Simulation summary

| compound | symmetry | case | method | remark | result |
|---|---|---|---|---|---|
| melilite-type Ba2MgGe2O7 | - | point defect N_O, site 2c at 0 0.5 0.84, in the growth that favours it most | r2SCAN with HSE06 band edges | - | formation energy with Fermi level at valence band top (charge +1) 1.94 eV; formation energy with Fermi level at valence band top (charge 0) 2.83 eV; formation energy with Fermi level at valence band top (charge -1) 5.34 eV |
| ZnInGaO4 | R3m | interstitial F | r2SCAN with HSE06 band edges | further charges may be stable | zero phonon line (electron capture at charge 0) 1.97 eV; relaxation energy (electron capture at charge 0) 0.94 eV; mean phonon energy (electron capture at charge 0) 53 meV; lower bound on the Huang Rhys factor (electron capture at charge 0) 17.7; classical barrier to nonradiative capture (electron capture at charge 0) 0.28 eV; emission peak if radiative (electron capture at charge 0) 1.03 eV |